Task: estimate the HSE (33% exact exchange) with PBEsol spin-orbit shift result for GaSb with 10^20.56 beryllium dopant atoms per cubic centimetre, synthesized at 700 °C with the anion share set to 0.9.
Answer: acceptor level measured from the valence-band edge 0.0107 eV

Q: What does HSE (33% exchange) with PBEsol spin-orbit shift give for ZnTe, doped with 10^19.35 cm⁻³ As, grown at 1000 °C with anion share 0.35?
A: The acceptor level measured from the valence-band edge is 0.0481 eV.

Task: estimate the HSE (33% exact exchange) result for SnSe with 10^19.45 sodium dopant atoms per cubic centimetre, synthesized at 200 °C with the anion share set to 1.
Answer: acceptor level measured from the valence-band edge 0.00300 eV

Q: What does HSE06 with charged-cell correction give for 4H-SiC, doped with 10^20.25 cm⁻³ Al, grown at 2200 °C with anion share 1?
A: The acceptor level measured from the valence-band edge is 0.213 eV.

Q: What does VASP (PBEsol) give for aluminum-doped GeO$_{2}$ with a dopant concentration of 10^16.3 cm⁻³, grown at 1300 °C with anion share 1 and a hydrogen partial pressure of 10^0 bar (remark: hydrogen from H2 or its compound with the anion, whichever gives it the lower chemical potential)?
A: The acceptor level measured from the valence-band edge is 0.112 eV.

Q: What does HSE (25% exact exchange in Si, 33% in Ge) give for Ga-doped Ge (10^20.08 cm⁻³) grown at 825 °C?
A: The acceptor level measured from the valence-band edge is 0.00983 eV.

Q: What does HSE (33% exact exchange) with charged-cell correction give for ZnO, doped with 10^18 cm⁻³ Li, grown at 1050 °C with anion share 1 and 10^0 bar of hydrogen, annealed at 1050 °C (remark: hydrogen from H2 or its compound with the anion, whichever gives it the lower chemical potential)?
A: The acceptor level measured from the valence-band edge is 0.499 eV.

Q: What does HSE (25% exact exchange, 33% in cubic BN) give for boron-doped diamond (C) with [B] = 10^20 cm⁻³ grown at 1700 °C?
A: The acceptor level measured from the valence-band edge is 0.318 eV.

Q: What does HSE (33% exact exchange) with charged-cell correction give for GaP:Zn (35% GaAs, [Zn] = 10^19.3 cm⁻³, growth temperature 1000 °C, anion share 0.45)?
A: The acceptor level measured from the valence-band edge is 0.0391 eV.

Q: What does our DFT code (r²SCAN) give for CuGaSe2, doped with 10^18.5 cm⁻³ Li, grown at 350 °C with anion share 1 and copper share 0.76 and 10^−2 bar of hydrogen, annealed at 350 °C?
A: The acceptor level measured from the valence-band edge is 0.0408 eV and the log10 of the compensating charge density in cm⁻³ is 17.3.

Task: estimate the HSE (33% exact exchange) with Kumagai-Oba correction result for AlSb:Zn (33% GaSb, [Zn] = 10^19.9 cm⁻³, growth temperature 700 °C, anion share 0.6).
Answer: acceptor level measured from the valence-band edge 0.0261 eV

Task: estimate the HSE (25% exact exchange in Si, 33% in Ge) result for Ga-doped Si (10^16.2 cm⁻³) grown at 450 °C.
Answer: acceptor level measured from the valence-band edge 0.0513 eV